{"formula": "amorphous In2O3", "case": "O atom (bonded to 3 In at 2.05 to 2.14 Å), defect-free, quenched sample 6", "xc": "LAK on r2SCAN geometries", "remark": "such values missed their lab check; a learned potential made the glass", "¹⁷O NMR quadrupolar coupling parameter C_Q [MHz]": 3.76}
{"formula": "Ru", "sg": "#194", "case": "pair of substitutional magnesium (replacing ruthenium) and interstitial oxygen atoms, 96-atom host supercell", "xc": "DFT (r2SCAN)", "remark": "not checked against measurements; only an order of magnitude, with no vibrational entropy", "log₁₀ K_pair at 100 °C (dilute-limit equilibrium ratio of pair concentration to the product of isolated-solute concentrations, all per host atom)": 15.1, "log₁₀ K_pair at 400 °C (dilute-limit equilibrium ratio of pair concentration to the product of isolated-solute concentrations, all per host atom)": 8.4}
{"formula": "Al(CH3CH(CH2)CH3)3 adsorbed on Al/Cu-terminated η2-CuAl(001) (axes b < c < a)", "xc": "optB88-vdW//rev-vdW-DF2", "remark": "the same calculation in rev-vdW-DF2 missed its lab check on binding energies; a pose with a barely broken bond is lower; some starts fell apart, so it may be short-lived", "adsorption Gibbs free energy ΔG_ads(T, p) at T = 200 °C and p = 10 Pa, harmonic approximation [eV]": -0.24, "adsorption Gibbs free energy ΔG_ads(T, p) at T = 300 °C and p = 10 Pa, harmonic approximation [eV]": 0.06, "adsorption Gibbs free energy ΔG_ads(T, p) at T = 400 °C and p = 10 Pa, harmonic approximation [eV]": 0.36}
{"formula": "the reaction TaH3Cp2(g) + 2 SiH3CH3(g) → TaSi2(s) + 2 CpH(g) + 2/3 CH3CCH(g) + 31/6 H2(g)", "xc": "RPBE//rev-vdW-DF2", "remark": "this method missed its lab check, putting depositions too far uphill", "reaction energy (electronic) [eV]": 2.00, "Gibbs reaction energy at 200 °C, all gases at 1 bar each [eV]": -1.22, "Gibbs reaction energy at 300 °C, all gases at 1 bar each [eV]": -1.81, "Gibbs reaction energy at 400 °C, all gases at 1 bar each [eV]": -2.40}
{"formula": "gaseous InEtCl2", "case": "name: dichloro(ethyl)indium", "xc": "G0W0@ωB97X-D3(BJ)//ωB97X-D3(BJ)", "remark": "not checked against measurements", "binding energy of the occupied level numbered 14 from the HOMO, degenerate sets counted once [eV]": 25.6, "binding energy of the occupied level numbered 15 from the HOMO, degenerate sets counted once [eV]": 25.8}
{"formula": "α-cristobalite SiO2(101) slab terminated by 2.4 Me3SiO and 2.4 OH groups per nm² of surface", "case": "F atom (bonded to Ti; one of 4 alike) of intact adsorbed TiF4, adsorbate coverage of 0.61 per nm²", "xc": "r2SCAN ΔSCF on r2SCAN+rVV10 geometries", "remark": "its lab check passed, but had no case like this; one of several forms of this termination", "BE(F 1s) relative to E_vac of the surface prior to adsorption (single-line experimental calibration) [eV]": 690.52}
{"formula": "amorphous gallium-zinc oxide (5:1 Ga:Zn)", "case": "O atom (bonded to 3 Ga at 1.86 to 1.91 Å), non-defective cell, melt-quench realization 4", "xc": "LAK on r2SCAN geometries", "remark": "such values missed their lab check; a learned potential made the glass", "¹⁷O NMR quadrupolar coupling parameter C_Q [MHz]": 5.13}
{"formula": "NH4⁺-assisted cleavage by F⁻ of the Ge–Si bond in a Ge(SiH3)2(OH)-SiH3 cluster representing SiGe in water", "case": "3 additional explicit water molecules, 1 M preassociated etchant, direct pathway without adduct formation", "xc": "PBE0-D3(BJ)/SMD//B3LYP-D4", "remark": "this method missed its lab check; no saddle was found, so a constrained structure stands in for it", "ΔG(TS1) vs. separated reactants (Ge-F forms, Ge-Si breaks, 25 °C) [kJ/mol]": 148.6}
{"formula": "a Si vacancy near the interface of SiO2 on 4H-SiC(11-20)", "case": "0.7 Å into the 4H-SiC from interface 1, at a site bonded to 3 C + 1 O", "xc": "DFT (r2SCAN)", "remark": "one site in one model; the defect moves or rebonds away from this site; includes a wider rearrangement of the stack; the same calculation in HSE06 missed its lab check", "Et − Ev (+2/+1), 4H-SiC [eV]": 1.05}
{"formula": "PtSSe/SnS2 van der Waals bilayer in AbC BcA stacking, upper PtSSe layer with S facing SnS2, Se facing vacuum and Pt in between", "case": "stacking order: bottom → top, anions: uppercase, in-plane lattices: strained to match", "xc": "HSE06-D3(BJ) on r2SCAN+rVV10 geometries", "remark": "not checked against measurements; sensitive to the layer spacing, which this method didn't relax", "ΔE_stack vs. AbC AbC [meV per unit cell]": 13.58}
{"formula": "γ-InSe (R3m) doped with Ge on 3.12% of the In sites (5.3×10²⁰ cm⁻³)", "case": "bulk, supercell with neutral dopants, site next to 3 Se and 1 In in the upper (+z) half-layer, fixed undoped r2SCAN+rVV10 lattice, Wyckoff site symmetry 3m, spin-orbit coupling omitted", "xc": "LAK on r2SCAN+rVV10 geometries", "remark": "not checked against measurements; another form is close in energy, and other methods may prefer it", "mag. moment/dopant [Bohr magnetons]": 1, "local spin moment m_Ge [Bohr magnetons]": 0.16, "magnetic moment on the atoms neighboring Ge [Bohr magnetons]": 0.37}
{"formula": "Al2O3", "case": "aluminum recoil atom, corundum structure, PKA coordinated by 6 O, 190-atom supercell, T = 0 K, recoil direction about 3° from [000-1] and 61° from the direction to a bonded neighbor, impact parameter 0.2 Å with the Al atom 3.8 Å ahead", "xc": "r2SCAN molecular dynamics", "max. PKA displacement (E_PKA = 4.8 eV) [angstrom]": 1.83, "max. PKA displacement (E_PKA = 5.76 eV) [angstrom]": 1.90, "max. PKA displacement (E_PKA = 6.91 eV) [angstrom]": 1.98, "max. PKA displacement (E_PKA = 8.29 eV) [angstrom]": 2.05, "max. PKA displacement (E_PKA = 9.95 eV) [angstrom]": 2.13, "max. PKA displacement (E_PKA = 11.9 eV) [angstrom]": 2.20}
{"formula": "wurtzite AlN with Mg on 16.7% of the cation sites and Si on 16.7% of the cation sites", "case": "(0001) film at -2% biaxial strain, one quasi-random Al32Mg8Si8N48 cell, uniform polarization reversal through the layered hexagonal structure", "xc": "HSE06 on r2SCAN+rVV10 geometries", "remark": "not checked against measurements", "energy barrier for polarization reversal [meV per formula unit]": 574.3}
{"formula": "rutile SnO2", "sg": "P42/mnm", "case": "F on O's site next to Zn on Sn's site, charge 0, spin 1/2, about Cs symmetry, nucleus: Sn with 6 O at 2.03 to 2.09 Å, 4.8 Å from the atom with the most spin, mean of 2 alike", "xc": "DD-PBE0 on HSE06 geometries", "remark": "the isotropic part lacks core polarization", "¹¹⁹Sn isotropic hyperfine parameter [MHz]": 13.0, "A_dip(¹¹⁹Sn) (A∥ = A_iso + 2A_dip) [MHz]": -1.02}
{"formula": "beta-Ga2O3", "case": "complex formed by C replacing O and the O vacancy, at O sites with 3 Ga neighbors (average 1.91 Å) and 4 Ga neighbors (average 2.01 Å), spin moment 0 μB in the +2 charge state and 1 μB in the +1 charge state, with the +2 charge state in a metastable structure", "xc": "DD-r2SCAN", "remark": "one charge is never the lowest (negative U); such values missed their lab check", "photon energy of vertical emission on electron capture at charge +2, if radiative [eV]": 2.16, "E_abs for electron photoemission to the conduction band from q = +1 (vertical) [eV]": 4.14}
{"formula": "zinc-blende GaP", "case": "complex formed by S replacing P and the Ga vacancy, charge 0, spin 1, about C3v symmetry, nucleus: Ga with 4 P at 2.36 to 2.38 Å, 2.36 Å from the atom with the most spin, mean of 6 alike", "xc": "PBEsol on HSE06 geometries", "remark": "rough, as it's sensitive to the k-mesh; the isotropic part lacks core polarization", "isotropic hf interaction constant a of ⁶⁹Ga [MHz]": -2.14, "b(⁶⁹Ga) (axial hf term, A∥ = a + 2b) [MHz]": 2.98}
{"formula": "NiSi", "sg": "#62", "case": "one Br atom captured by the Ni monovacancy, Br with 5 Ni and 3 Si neighbors, one Si leaving its site to form the antisite Si_Ni", "xc": "PBEsol on rescaled r2SCAN geometries", "remark": "not checked against measurements; the small cell strains the interstitial, raising its energy", "Eb of interstitial Br to the vacancy (no ZPE, Eb > 0 for attraction) [eV]": 2.01, "Eb(Br–vacancy) for interstitial Br (positive = bound, incl. r²SCAN ZPE) [eV]": 2.01}
{"formula": "gas-phase dissociative electron attachment e⁻ + Si(OMe)3(dmae) → Si(OMe)2(dmae)⁻ (rearranged) + OCH3", "case": "dmae: 2-dimethylaminoethoxo", "xc": "r2SCAN-D4//ωB97X-D3(BJ)", "remark": "not checked against measurements", "thermochemical threshold Eth(0 K) [eV]": 3.70}
{"formula": "bulk solid Fe(C6H4NS)(C5H5)", "case": "molecular solid, orthorhombic Pnma, 4 formula units per unit cell", "xc": "rev-vdW-DF2", "remark": "this method missed its lab check on differences between like compounds; this functional's sublimation energies depend on the pseudopotentials", "ΔE_sub (static, no vibrations) [kJ/mol]": 108.4, "molar sublimation enthalpy Δ_subH_m(298 K) [kJ/mol]": 102.9, "rigid-molecule static sublimation energy (in-crystal molecular geometry) [kJ/mol]": 113.8, "molecular relaxation energy (gas-phase minimum minus isolated molecule at its crystal geometry) [kJ/mol]": -5.4}
{"formula": "atomic O on MeCp-precovered (1.6 nm⁻²) Ir(211)", "case": "supercell area of 1.82 nm²", "xc": "r2SCAN+rVV10//rev-vdW-DF2", "remark": "the same calculation in rev-vdW-DF2 missed its lab check on clean surfaces", "formation energy ΔEf with respect to gaseous H2O and H2 [eV]": -0.23}
{"formula": "amorphous indium-gallium oxide (1:1 In:Ga)", "case": "O atom (neighbours Ga at 1.84 Å (which has 4 O), In at 2.07 Å (5 O), In at 2.24 Å (6 O)), defect-free, melt-quenched sample 6, broadened by 1 eV, energy scale aligned to the experimental peak of ZnO", "xc": "r2SCAN with a full core hole", "remark": "such values missed their lab check; a learned potential made the glass", "onset energy of the oxygen K-edge NEXAFS spectrum at the 0.25 Mb level [eV]": 531.84, "O K-edge XAS centroid (528–548 eV) [eV]": 538.30, "O K-edge NEXAFS peak position (1st of 4) [eV]": 533.8, "O K-edge photoabsorption peak location (no. 2 of 4) [eV]": 536.3, "hν at O K-edge XAS peak 3 of 4 [eV]": 538.7, "position of the 4th of 4 absorption peaks at the O K edge [eV]": 542.9}
{"formula": "TiSi", "sg": "#62", "case": "Ge replacing Si, Δμi ≤ 0 and vacancy E_f ≥ 0 as the only bounds on the rich limits, no limits from other compounds", "xc": "RPBE on r2SCAN geometries", "remark": "not checked against measurements", "defect formation energy of dissolved Ge, Ti-rich chemical potentials, bulk Ge reference [eV]": -1.03, "defect formation energy of dissolved Ge, Si-rich chemical potentials, bulk Ge reference [eV]": 0.45}
{"formula": "reaction Hf(CH3)2Cp2* → Hf(CH3)Cp2* + CH3* on Hf/N-terminated HfN(100)", "xc": "harmonic transition-state theory on optB88-vdW//rev-vdW-DF2", "remark": "the same calculation in rev-vdW-DF2 missed its lab check on barriers; an adsorbed state has a lower form, perhaps behind a barrier", "lg(k_fwd/s⁻¹) at 200 °C": 5.3, "lg(k_fwd/s⁻¹) at 300 °C": 6.4, "lg(k_fwd/s⁻¹) at 400 °C": 7.2}
{"formula": "alpha-Si3N4", "sg": "#159", "case": "Mg interstitial", "xc": "DD-RSH-CAM", "remark": "the guest may have taken a host atom's site; this charge state isn't settled", "distance between Mg and its nearest neighbor N in the -2 charge state [angstrom]": 1.94, "distance between Mg and its nearest neighbor N in the -3 charge state [angstrom]": 1.94, "distance between Mg and its nearest neighbor N in the -4 charge state [angstrom]": 1.97}